Calculated properties

- clean (001) face of TiSi$_2$ in the C54 structure, Cl atom (bonded to Ti of the surface; one of 2 alike) of reacted SOCl2 (split into S (on Si and Ti), O (on Si and Ti) and 2 × Cl (on Ti)), coverage = 0.64/nm2: PBEsol ΔSCF on r2SCAN+rVV10 geometries (remark: not checked against measurements; the thin slab distorts; the surface is metastable, as it has a lower form; other products may be lower) BE(Cl 2p3/2) + Φ(adsorbate-free surface) − BE(Cl 2p3/2, Cl bonded to S in SOCl$_2$ gas) -4.56 eV
- bare Rh(111), Cl atom (in Cl2Ti; bonded to Ti, and to Rh of the surface; one of 2 alike) of the adsorbed product of the step TiCl3* → TiCl2* + Cl* (earlier: TiCl4 dissociates at its bond to Cl), coverage 1.01 per nm²: r2SCAN ΔSCF on r2SCAN+rVV10 geometries (remark: not checked against measurements; the product may have lower forms) BE(Cl 2p3/2) + Φ(adsorbate-free surface) − BE(Cl 2p3/2, Cl bonded to Ti in TiCl$_4$ gas) -2.44 eV, Cl 2p3/2 BE shift, initial-state part (adsorbate-free surface WF added, reference: Cl bonded to Ti in gas-phase TiCl$_4$) -0.03 eV, Cl 2p3/2 BE shift due to final-state effects, referenced to Cl bound to Ti in TiCl$_4$ vapor (WF of the adsorbate-free surface added to the BE) -2.41 eV